DFT results

We ran r2SCAN+rVV10 on a neutral Cd vacancy in CdPd3O4 (space group Pm-3n) (32-atom cell) and found that its D(E) averaged from about 0.4 eV below to about 0.4 eV above E$_F$ is 0.258 states/eV per atom.

We ran DFT (LDA) on the (010) facet of Mg$_2$CdZnSe$_4$ (space group Cm) (t$_{film}$ = 10.4 Å) and found that its ionization energy is 6.22 eV.